We ran r2SCAN on HSE06 geometries on a complex of Sn substituting for Hf and N substituting for O in m-hafnium oxide (charge +2, spin 1/2, on the O site with 3 Hf at a mean 2.08 Å, about C1 symmetry, nucleus: O with 1 N at 1.39 Å and 3 Hf at 2.25 to 2.28 Å, 1.39 Å from the atom with the most spin) (remark: in a test radical the isotropic part was over 25% off the all-electron value) and found that its ¹⁷O Fermi contact term is -23.4 MHz and its ¹⁷O anisotropic hfi parameter (A∥ − a)/2 is -20.7 MHz.

We ran DD-PBE0 on HSE06 geometries on Ni on Al's site in alpha-Al2O3 (R-3c) (charge -1, spin 1, about C3 symmetry, nucleus: O with 3 Al at 1.81 to 1.92 Å and 1 Ni at 1.98 Å, 1.98 Å from the atom with the most spin, mean of 6 alike) and found that its ¹⁷O Fermi contact term is -20.0 MHz, its ¹⁷O anisotropic hfi parameter (A∥ − a)/2 is -4.69 MHz, its ¹⁷O quadrupolar coupling constant C_Q is 2.30 MHz and its net unpaired spin inside the atomic Voronoi polyhedron is 0.040 electrons.